hydroxylated w-ZnO(10-10), 3.0 OH_t + 3.0 OH_b + 3.0 H2O per nm², surface O atom (bonded to H and Zn, and to Al of the adsorbate; donating an H bond to O; 0.1 Å above the adsorbate-free surface's top heavy atom) beside the adsorbed product of the step O-H* + AlCl3 → O-AlCl2* + HCl, at a coverage of 0.75/nm² by r2SCAN+rVV10 (remark: the product may have lower forms) => bond length d(O-H) 1.01 Å, bond length d(O-Zn) 1.99 Å, oxygen–aluminum bond distance to the adsorbate 1.76 Å, hydrogen-bond distance from the donated H to the O acceptor 1.61 Å
α-cristobalite SiO2 (101) with a trimethylsiloxy grafting density of 2.4 nm⁻² and a surface OH density of 2.4 nm⁻², O atom (in a molecule with no bond to the surface; bonded to H and C; donating an H bond to O) of intact adsorbed EtCOOH, at a coverage of 0.61/nm² by r2SCAN+rVV10 (remark: one of several forms of this termination; at best metastable, as a reacted form is lower) => bond length d(O-H) 0.99 Å, bond length d(O-C) 1.33 Å, hydrogen-bond distance from the donated H to the O acceptor 1.70 Å, perpendicular height above the outermost heavy atom of the adsorbate-free substrate -0.9 Å
bare GaN(10-10), O atom (in HO2; bonded to H and O, and to Ga of the surface; donating an H bond to N) of reacted H2O2 (split into HO2 (on Ga) and H (on N)), coverage 1.01 per nm² by r2SCAN+rVV10 (remark: other products may be lower) => bond length d(O-H) 0.98 Å, internuclear distance of the oxygen-oxygen bond 1.47 Å, r(O_ads–Ga_surf) 2.10 Å, hydrogen-bond distance from the donated H to the N acceptor 2.29 Å, perpendicular height above the outermost heavy atom of the adsorbate-free substrate 1.6 Å
β-Si3N4(0001) slab terminated by 6.0 OH and 6.0 NH per square nanometer of surface, surface O atom (bonded to H and Si, and to Al of the adsorbate; donating an H bond to N; 0.1 Å below the adsorbate-free surface's top heavy atom) beside intact adsorbed AlEt3, at a coverage of 0.67/nm² by r2SCAN+rVV10 (remark: the surface is metastable, as it has a lower form) => bond length d(O-H) 1.01 Å, bond length d(O-Si) 1.66 Å, oxygen–aluminum bond distance to the adsorbate 1.98 Å, hydrogen-bond distance from the donated H to the N acceptor 1.67 Å